Calculated properties

crystal  system  theory  remark  result
In-Ga-Zn oxide (amorphous, 4:2:3 metal atomic ratio)  O atom (bonded to 3 In and 1 Zn; 3.58 Å from the defect) at an O vacancy (charge 0; the missing O was bonded to 1 In, 1 Ga and 2 Zn; nearest metals Ga at 1.5 Å, Zn at 1.7 Å, Zn at 2.1 Å, In at 2.4 Å and Zn at 3.4 Å)  HSE06 on r2SCAN geometries  such values missed their lab check; a learned potential made the glass  ¹⁷O quadrupole coupling C_Q (eQV_zz/h) -2.35 MHz
SnF₄ (001) surface  reaction Sn* + 4 F* + 3 Si(CH3)3(OCH3)(g) → Sn vacancy + SnF(OCH3)3(g) + 3 SiF(CH3)3(g) at a top Sn atom (originally bonded to 6 F), in-plane supercell area: 1.65 nm2  RPBE//r2SCAN+rVV10  r2SCAN+rVV10 missed its lab check on which materials etch  energy of the overall reaction per atom removed 0.60 eV
interstitial O near the polar-face SiO₂/4H-SiC interfaces, model 3  0.3 Å into the 4H-SiC from interface 1, the Si face, (0001), of 4H-SiC against SiO2, bonded to 2 Si at charge 0, bonded to 2 Si at charge -2, Fermi level at the VBM of 4H-SiC, against O2 molecules  DFT-r2SCAN  one site in one model; the defect moves or rebonds away from this site; not checked against measurements  defect formation energy E_f for q = 0 0.94 eV
reaction CH3* → CH2* + H* on Si-terminated TaSi2(10-12) precovered with 7.9 CH3 per nm²  periodic surface cell of 1.53 square nanometres  optB88-vdW//rev-vdW-DF2  the same calculation in rev-vdW-DF2 missed its lab check on clean surfaces' barriers; the layer has a lower arrangement that the search missed; the surface itself rearranges; the layer rearranges into a higher form than its reference, and a lower one may exist  E_TS(covered) − E_TS(clean), both relative to the gas phase 0.60 eV
Ta substituting for Si at the (112)[1-10] symmetric tilt grain boundary in C11b WSi2  one solute atom per 0.82 nm²  DFT-r2SCAN  not checked against measurements; the solute relaxes over 1 Å off that site  energy change on moving the solute from a substitutional site in bulk WSi₂ to the most stable segregation site -2.39 eV
ZnO (zinc oxide)  Se-on-O substitution, zero net charge  PBEsol (partly with r2SCAN force constants) + T-matrix  not checked against measurements  ν_res, lowest resonant scattering frequency of phonons, sharp or broad, from phase shifts 2.1 THz
gaseous Rh(acac)(cod)  name: (acetylacetonato)(1,5-cyclooctadiene)rhodium  binary-encounter-Bethe (BEB) theory on Hartree-Fock orbitals with an ωB97M-V threshold  not checked against measurements  total electron-impact ionization cross section at 8 eV 0.153 Å²
bare Pt(111)  Si atom (in Cl3Si; bonded to 3 Cl, and to Pt of the surface) of the adsorbed product of the step SiCl4 → SiCl3* + Cl*, coverage 0.94 per nm²  r2SCAN on r2SCAN+rVV10 geometries  the program warned about the relaxation's electronic state; the product may have lower forms  Bader charge on Si in the ground state 2.67 e; Si Bader charge (core-hole state, incl. hole charge) 1.74 e; adsorbate Bader electron gain in the core-hole state (overstates charge transfer) 1.21